Simulation summary

gaseous ScCl3(thf), name: trichloro(tetrahydrofuran)scandium | ωB97X-D3(BJ) | zero-point energy correction: 3.374 eV
Mg-doped polar orthorhombic ZrO2 (Pca2₁) with Mg on 6.25% of cation sites and charge-compensating vacancies on 3.12% of O sites, (001) film at +2% biaxial strain, one quasi-random Zr30Mg2O62 cell, lowest unconstrained path found for polarization reversal in 32 formula units | HSE06 on r2SCAN+rVV10 geometries (remark: not checked against measurements) | ferroelectric switching barrier: 11.3 meV per formula unit
initially bare Ru(10-10), after adsorbing 1.1 N per nm², reaction NH3(g) → N(surface) + 3/2 H2(g), 0.92 nm² cell | RPBE//r2SCAN+rVV10 (remark: r2SCAN+rVV10 missed its lab check; r2SCAN+rVV10's magnetism here may be an artefact) | mean energy of reaction for building up this coverage from zero: 0.51 eV
the reaction SiCl3I* → SiCl2I* + Cl* on Si-terminated Mo5Si3(110) | harmonic transition-state theory on RPBE//rev-vdW-DF2 (remark: DFT didn't follow the whole path; the reactant is unbound in this method, so this means little) | log₁₀ of the forward rate constant k_f (s⁻¹) at 200 °C: 9.6 | log₁₀ of the forward rate constant k_f (s⁻¹) at 300 °C: 10.1 | log₁₀ of the forward rate constant k_f (s⁻¹) at 400 °C: 10.5
monoclinic HfO2 (space group P21/c), C on O's site next to Sn on Hf's site, charge -1, spin 1/2, on the O site with 4 Hf at a mean 2.20 Å, about C1 symmetry, nucleus: Hf with 6 O at 2.03 to 2.28 Å and 1 C at 2.24 Å, 2.24 Å from the atom with the most spin | DFT-HSE06 (remark: this charge is never the stable one; the isotropic part lacks core polarization) | A_iso(¹⁷⁷Hf): 65.4 MHz | dipolar ¹⁷⁷Hf hyperfine coupling constant T (A∥ = a_iso + 2T): 8.06 MHz
N_O defect in a-Ga-Zn-O (Ga/Zn = 2/1), Fermi level at the conduction band minimum, against ½N2 and ½O2 | DFT-HSE06 (remark: a learned potential made the glass; not checked against measurements, and a related check on crystals missed; a single hole may be bound too weakly) | standard deviation of the formation energy over sites, charge state 0: 0.18 eV
a-InZnO (In:Zn = 1:5), O atom (neighbours Zn at 1.88 Å (which has 3 O), Zn at 2.03 Å (4 O), Zn at 2.03 Å (5 O), In at 2.15 Å (6 O)), defect-free, quenched sample 6, 1 eV broadening, energy scale calibrated to ZnO's measured peak | r2SCAN with half a core hole (remark: not checked against measurements; a learned potential made the glass) | O K-edge XAS peak cross-section (1st of 3 peaks): 0.86 Mb | O K-edge XAS intensity at the top of peak 2 of 3 (as a cross section): 0.91 Mb | O K-edge XAS peak height (absolute cross section, 3rd of 3 peaks): 0.67 Mb
hydroxylated α-cristobalite SiO2(101) (single silanols, 4.9 OH/nm²), reaction Ge-O-H* + SiMe3(NMe2) → Ge-O-SiMe3* + HNMe2 (next cycle's ligand exchange; following O-H* + GeCl4 → O-GeCl3* + HCl and then O-GeCl3* + H2O → O-GeCl2(OH)* + HCl and then O-GeCl2(OH)* + H2O → O-GeCl(OH)2* + HCl and then O-GeCl(OH)2* + H2O → O-Ge(OH)3* + HCl; the grafted Ge is bonded to one O of the surface), 1.63 nm² cell | r2SCAN+rVV10 | E_HOMO − E_vac of the slab before the reaction step: -8.07 eV | slab LUMO energy relative to vacuum before the reaction step: -1.61 eV | change in outward dipole moment per cell from the initial surface to the transition state: 0.19 e Å
amorphous In-Ga-Zn oxide (In:Ga:Zn = 1:3:6), Ga atom (neighbours O at 1.79, 1.90, 1.91 and 1.94 Å; nearest metal Ga at 2.81 Å; 2.4 Å from the defect) at an O vacancy (charge +2; the missing O was bonded to 1 Ga and 2 Zn; nearest metals Zn at 1.8 Å, Ga at 2.4 Å, Zn at 2.5 Å, Zn at 2.7 Å and Ga at 2.8 Å) | HSE06 on r2SCAN geometries (remark: such values missed their lab check; a learned potential made the glass; includes a lasting rearrangement of the glass; the sign means little, as η is near 1) | gallium-71 quadrupolar coupling C_Q: 30.4 MHz | quadrupolar asymmetry parameter η_Q: 0.99
CH3 adsorbed on Si-terminated PtSi(011) (axes b < a < c) precovered with 5.1 F per nm², 1.58 nm² cell | RPBE//rev-vdW-DF2 (remark: the same calculation in rev-vdW-DF2 missed its lab check on clean surfaces; the surface itself rearranges; the layer rearranges into a higher form than its reference, and a lower one may exist) | adsorption energy ΔE_ads (exothermic negative): -1.65 eV | change in adsorption energy relative to the clean surface (positive = weaker binding): 1.01 eV
gas-phase dissociation PH(NEtMe)2 → PH(NEtMe) + NEtMe | PBE0-D3(BJ)//ωB97X-D3(BJ) (remark: not checked against measurements) | bond cleavage energy at 0 K: 2.69 eV
amorphous In-Ga-Zn oxide (In:Ga:Zn = 10:1:1), O atom (bonded to 4 In at 2.09 to 2.53 Å), defect-free, quenched sample 5 | LAK on r2SCAN geometries (remark: such values missed their lab check; a learned potential made the glass) | nuclear quadrupole coupling constant C_Q of ¹⁷O: 2.64 MHz
amorphous In-Ga-Zn-O (In:Ga:Zn = 1:4:1), O atom (bonded to 2 Ga and 1 Zn; 3.23 Å from the defect) at interstitial H (charge +1; as a hydroxyl; nearest metals Zn at 2.5 Å, Ga at 2.5 Å, Ga at 2.6 Å, Zn at 2.6 Å and Ga at 2.7 Å) | DFT-r2SCAN (remark: such values missed their lab check; a learned potential made the glass) | nuclear quadrupole coupling constant C_Q of ¹⁷O: -3.59 MHz | quadrupolar asymmetry parameter η_Q: 0.89
low-density a-InGaZnO4 (ρ = 5.53 g/cm³), O atom (neighbours Ga at 1.82 Å (which has 4 O), In at 2.04 Å (5 O), In at 2.26 Å (4 O); 3.21 Å from the defect) at an O vacancy (charge 0; the missing O was bonded to 2 In and 1 Ga; nearest metals In at 1.9 Å, In at 2.0 Å, Ga at 2.9 Å, Zn at 3.9 Å and Zn at 4.0 Å), 1 eV broadening, energy scale calibrated to ZnO's measured peak | r2SCAN with half a core hole (remark: such values missed their lab check; a learned potential made the glass) | leading-edge position of the O K-edge XAS at σ_abs = 0.25 Mb: 531.31 eV | spectral centroid E_c of the oxygen K-edge absorption in the range 528 to 548 eV: 538.75 eV | X-ray absorption peak energy E_p (O K edge, 1st of 3 peaks): 536.3 eV | energy of the 2nd of 3 maxima in the oxygen K-edge X-ray absorption spectrum: 538.2 eV | hν at O K-edge XAS peak 3 of 3: 544.0 eV
RuSi (ruthenium monosilicide) (space group Pm-3m), substitutional indium impurity at the silicon site (In_Si), rich limits set by the pure elements or spontaneous vacancies, ignoring other compounds | PBEsol on r2SCAN geometries (remark: not checked against measurements) | In impurity formation energy in the Ru-rich limit, referenced to bulk In: 1.26 eV | In impurity formation energy in the Si-rich limit, referenced to bulk In: 2.18 eV
4H-carborundum, carbon-on-silicon antisite adjacent to a substitutional vanadium impurity at the silicon site, 4H polytype, charge 0, spin 1/2, on the quasi-cubic site of Si and the quasi-cubic site of Si, about C1 symmetry, nucleus: Si with 4 C at 1.86 to 1.89 Å, 3.13 Å from the atom with the most spin | DFT-HSE06 (remark: rough, as it's sensitive to the k-mesh; the isotropic part lacks core polarization) | ²⁹Si HFC A_xx (principal value of smallest magnitude): -18.9 MHz | intermediate-magnitude principal value of the ²⁹Si hyperfine tensor: -19.5 MHz | silicon-29 hyperfine interaction along the principal axis of strongest coupling: -22.3 MHz
Si (elemental silicon), nitrogen–oxygen defect pair (N_Si–O_i), net spin 1 μB at charge 0 and 0 μB at charge -1 | DFT-r2SCAN | ΔQ (0/-1): 1.94 amu^½ Å | largest shift in atomic position between the relaxed 0 and -1 charge states: 0.25 angstrom
rhombohedral lanthanum aluminum oxide, nitrogen–vacancy defect pair (N_O–V_Al), charge +2, atom: O with 1 N at 1.28 Å and 4 La at 2.67 to 3.00 Å, 1.3 Å from the defect | r2SCAN ΔSCF (remark: such values missed their lab check; less sure, as charge may have moved towards the hole) | O 1s core-electron binding energy shift (ΔCEBE) relative to the pristine lattice: 3.61 eV | ΔE_B(O 1s) due to final-state effects (vs. the pristine host): -0.51 eV
Mo(110), with half a layer of O in threefold hollows (2×1), N atom (in C8H21N2Si; bonded to H, C and Si; donating an H bond to O) of reacted SiH2(NHtBu)2 (split into C8H21N2Si (on O) and H (on Mo)), coverage 0.55 per nm² | PBEsol ΔSCF on r2SCAN+rVV10 geometries (remark: its lab check passed, but had no case like this; other products may be lower) | binding energy of the N 1s photoemission line (zero at the Fermi level, calibrated using one measured line): 398.64 eV
MgO (magnesia), substitutional mercury impurity at the magnesium site (Hg_Mg), net spin 1 μB at charge +1 and 0 μB at charge 0 | DFT-HSE06 (remark: such energies were too low in their lab check) | vertical emission energy for recombination of a conduction band electron with the defect in charge state +1: 4.40 eV | vertical excitation energy from the defect level to the CBM, initial charge state 0: 6.51 eV | vertical optical transition energy for hole ionization at q = +1: 2.14 eV
Si diffusing along a symmetric Σ5 (310)[001] tilt boundary in BCC tungsten | DFT-PBEsol (remark: the same calculation in r2SCAN missed its lab check) | total activation energy for diffusion along [001]: 2.31 eV | total activation energy for diffusion along [1-30]: 2.31 eV | activation energy in the easiest direction minus the bulk value: -2.66 eV | Q_gb,min − Q_bulk + E_seg: -3.62 eV
breaking of the Si-N bond by H2PO4⁻(aq) in SiN_x modeled as the cluster Si(NH2)F2-NHSiH3, 3 further explicit waters, etchant at 1 mol/L, an alternative to the lowest path found, associative path | r2SCAN-D4/SMD//B3LYP-D4 (remark: this method missed its lab check; the vibrations don't confirm a saddle; ωB97M-V's Si-N barriers are far below those from measured etch rates) | maximum Gibbs energy rise from the reactants or any minimum to a later transition state at 25 °C: 35.3 kJ mol⁻¹
amorphous In-Ga-Zn oxide (In:Ga:Zn = 5:1:6), O atom (bonded to 2 In and 2 Zn; 3.04 Å from the defect) at an O vacancy (charge 0; the missing O was bonded to 3 In; nearest metals In at 1.5 Å, In at 2.2 Å, In at 2.6 Å, In at 3.5 Å and Zn at 3.5 Å) | DFT-r2SCAN (remark: not checked against measurements; a learned potential made the glass; includes a lasting rearrangement of the glass; with the core hole its sign may differ) | initial-state O 1s core-level shift (CLS) from the mean O binding energy in the defect-free film: 0.27 eV | initial-state O 1s core-level shift (CLS) from the same atom's binding energy in the pristine structure: 0.28 eV
amorphous In-Ga-Zn oxide (In:Ga:Zn = 2:1:2), Zn atom (bonded to 4 O; 3.76 Å from the defect) at an O vacancy holding one H (charge +1; as H on metal; the missing O was bonded to 1 In and 3 Zn; nearest metals Zn at 1.9 Å, Zn at 2.3 Å, Zn at 2.5 Å, In at 2.8 Å and Zn at 3.8 Å) | DFT-r2SCAN (remark: not checked against measurements; a learned potential made the glass; without the cell's charged background, about 0.2 eV higher per unit of positive charge; with the core hole its sign may differ) | initial-state Zn 1s core-level shift (CLS) from the mean Zn binding energy in the defect-free film: -0.34 eV | initial-state Zn 1s core-level shift (CLS) from the same atom's binding energy in the pristine structure: -0.23 eV
S_Ti in Ti(0001) (site depth 2.2 Å) | r2SCAN+rVV10 on rescaled rev-vdW-DF2 geometries (remark: the same calculation in rev-vdW-DF2 missed its lab check on pure metals; magnetic, but relaxed without spin; a whole plane shifted sideways, so it may depend on the slab's size) | formation energy of substitutional S on the Ti site relative to H2S(g) − H2(g) and Ti(s): -1.80 eV | seg. energy (ref. like site at depth 4.5 Å, negative favors this site): -0.45 eV
additional titanium atom in the amorphous Al2O3 matrix, mean over cells' lowest sites | r2SCAN+rVV10 on r2SCAN geometries (remark: not checked against measurements; a learned potential made the glass) | charge-state transition level (4+/3+) referenced to the VBM: 1.23 eV | charge-state transition level (3+/2+) referenced to the VBM: 2.81 eV
gas-phase dissociative ionization e⁻ + V(NtBu)I3 → V(NtBu)I2 + I⁺ + 2 e⁻ | B2GP-PLYP-D3(BJ)//ωB97X-D3(BJ) (remark: not checked against measurements; the double hybrid and the other functionals disagree; includes a large, rough spin-orbit shift; spin-contaminated) | thermochemical threshold E_th(0 K): 14.19 eV
NiAl (space group Pm-3m), Re migration by the vacancy mechanism, on Al's site, paired with a vacancy of Al, rich limits set by the pure elements or spontaneous vacancies, ignoring other compounds | optB86b-vdW on r2SCAN geometries (remark: the same calculation in r2SCAN missed its lab check; an upper bound; diffusion in real samples may be far faster) | E_a for diffusion, equilibrium c_v, Ni-rich: 2.53 eV | E_a for diffusion, equilibrium c_v, Al-rich: 3.59 eV
gaseous TiCp(OMe), name: (cyclopentadienyl)(methoxo)titanium | G0W0@ωB97X-D3(BJ)//ωB97X-D3(BJ) (remark: not checked against measurements) | binding energy of occupied level 7 counted down from the HOMO, degenerate levels counted once: 13.8 eV | binding energy of occupied level 8 counted down from the HOMO, degenerate levels counted once: 14.7 eV | binding energy of occupied level 9 counted down from the HOMO, degenerate levels counted once: 14.9 eV | binding energy of occupied level 10 counted down from the HOMO, degenerate levels counted once: 17.6 eV | binding energy of occupied level 11 counted down from the HOMO, degenerate levels counted once: 18.0 eV | binding energy of occupied level 12 counted down from the HOMO, degenerate levels counted once: 21.4 eV
CH2NN* → CH2* + N2* on Pt(111) | harmonic transition-state theory on rev-vdW-DF2 (remark: this method missed its lab check on barriers) | log₁₀ of the forward rate constant k_f (s⁻¹) at 200 °C: 9.4 | log₁₀ of the forward rate constant k_f (s⁻¹) at 300 °C: 10.2 | log₁₀ of the forward rate constant k_f (s⁻¹) at 400 °C: 10.8 | log₁₀(k_−1/s⁻¹), reverse step, per site with θ = 1 for each reacting adsorbate, T = 300 °C: 1.4
SiH2CH3 adsorbate on Si-terminated NiSi2(111) bearing 9.5 Cl atoms nm⁻², 1.15 nm² cell | rev-vdW-DF2 (remark: the surface itself rearranges; the layer rearranges into a higher form than its reference, and a lower one may exist) | d_min(Si_ads-Si_surf): 2.43 angstrom | d(C–H) in the adsorbate: 1.10 angstrom | d(C–Si) in the adsorbate: 1.87 angstrom | d_max(Si-H) within the adsorbate: 1.49 angstrom
gaseous WO2Cl, name: chlorodioxotungsten | binary-encounter-Bethe (BEB) theory on G0W0 levels//ωB97X-D3(BJ) (remark: not checked against measurements) | total electron impact ionisation cross-section at 100 eV: 10.5 Å² | total electron impact ionisation cross-section at 200 eV: 8.70 Å² | total electron impact ionisation cross-section at 500 eV: 5.29 Å² | total electron impact ionisation cross-section at 1000 eV: 3.25 Å²